ThPt4Ga6 (space group P-6m2) / r²SCAN / shear modulus: 45 GPa / Young's modulus: 124 GPa
tetragonal Zr5NiSb9 (space group P4/n) / r²SCAN / energy of formation: -0.6 eV per atom
monoclinic Cd31MnO16Te16 (space group C2) / r²SCAN / energy of formation: -0.8 eV per atom
monoclinic Hf5ZrN6(131) surface (space group C2/m) / r²SCAN / surface energy: 1.6 J/m²
rhombohedral Tb2Ir3Ga (space group R-3m) / r²SCAN / bulk modulus: 177 GPa
hexagonal TiNbN2 (space group P63/mmc) / r²SCAN / volume: 10 Å³ per atom
monoclinic AgZn15O12S4 (space group Cm) / r²SCAN / volume: 14 Å³ per atom
orthorhombic CuFeO(PO4) (space group Pnma), V_Fe⁰ / r2SCAN+U / change of the net moment by a vacancy: 6 μB
triclinic CuMg2IrO6(101) surface (space group P1) / r²SCAN (remark: may be polar) / surface energy: 1.1 J/m²
hexagonal TiMoN2 (space group P-6m2), spin polarisation off / HSE06 / volume: 10 Å³ per atom
triclinic Li4As2O7 (space group P-1) / r²SCAN / net moment: 0.0 μB per atom
NiCuBi2 (space group P-3m1) / r²SCAN / bulk modulus: 88 GPa
Al7ZrTi8N16 (space group P-1), (031) surface / r²SCAN / work function: 2.6 eV
quartz-type GeO2 / HSE06 / calculated least direct gap: 5.58 eV / calculated band gap with spin-orbit coupling: 5.48 eV / density: 4.11 g/cm³ / energy above competing phases: 11 meV/atom [expt.: band gap 6.6 eV (hexagonal, quartz type), density 4.228 g/cm³ (α-quartz type, 298 K)]
Cr5Ga (space group Cmmm) / r²SCAN / shear modulus: 114 GPa / Young's modulus: 255 GPa
orthorhombic IrPTe (space group Pbca) / r²SCAN / bulk modulus: 158 GPa
Cd3BeS4 (space group Pmn21) / a search for surface states (r2SCAN+rVV10) (remark: may differ on a face or cut of like energy) / calculated part of the gap that surface states fill: 0.00 eV / calculated reach of filled surface states into the gap: 0.00 eV / calculated reach of empty surface states into the gap: 0.00 eV
monoclinic Hf2Ti2N3 (space group C2/m) / PBEsol / bulk modulus: 230 GPa
NiSi2 (space group Fm-3m), (111) surface / BEEF-vdW, on RPBE's structures / adsorption energy of H by BEEF-vdW: -0.18 eV / adsorption energy of CO by BEEF-vdW: -0.08 eV / adsorption energy of H less that of CO by BEEF-vdW: -0.10 eV
trigonal In2HfF6 (space group P-3m1) / r²SCAN / density: 4.56 g/cm³ / energy above competing phases: 27 meV/atom / cohesive energy: 4.90 eV/atom
wurtzite ZnO (space group P63mc), H_i / a hydrogen-like model (on r2SCAN's band mass) (remark: a hydrogen-like estimate) / defect's deepest level by DD-RSH-CAM, from the nearer band edge: 0.03 eV / interstitial hydrogen's donor level below the conduction-band bottom, by DD-RSH-CAM: 0.03 eV
BaMg6Ge2 (space group P4/mmm), interstitial N / r²SCAN / binding energy of one added N atom: 1.65 eV / volume that one added N atom takes up: 2.1 Å³ / change of the cell's net moment with one N atom added: 0.00 μB
HgCd5O6 (space group C2/m) / r²SCAN / volume: 13 Å³ per atom
α-NbO2 / r²SCAN / density: 5.88 g/cm³ / cohesive energy: 6.83 eV/atom [expt.: density 5.9 g/cm³ (single crystal, 293 K), cohesive energy 6.9272 eV per atom (tetragonal, 0 K)]
Ti2Sn3O10 (space group Cmm2) / HSE06 / net moment: 0.0 μB per atom
hexagonal Al4GeC4 (space group P63mc), V_Al⁰, Al-rich limit / r²SCAN / defect formation energy: 3.6 eV
orthorhombic LiMo2O4(010) surface (space group Imma) / r2SCAN+U / adsorption energy of H on an anion: -0.34 eV
Te2SeO7 (space group Pmn21) / r²SCAN / bulk modulus: 28 GPa
monoclinic Ca7PbHf12O32 (space group Cm) / r²SCAN / calculated band gap: 4.0 eV
rhombohedral TaNb2Be9 (space group R-3m) / r²SCAN / volume: 10 Å³ per atom
orthorhombic Cu3VTe2Se2(110) surface (space group Cmm2) / r2SCAN+rVV10 / ionization potential: 4.4 eV
wurtzite-derived ZnTiN2, Ti-site vanadium / r2SCAN, against HSE06's band edges / defect's donor level, below the conduction-band bottom: 1.03 eV / defect's acceptor level, above the valence-band top: 2.90 eV / defect's deepest level, from the nearer band edge: 1.03 eV